Calculations on MgCdZnO3 (magnesium cadmium zinc oxide) (space group P3m1) (biaxial ε∥ = -0.5%, (0001) plane) with MACE-MPA-0 (machine-learned potential) yield a volume of 13.7 Å³ per atom.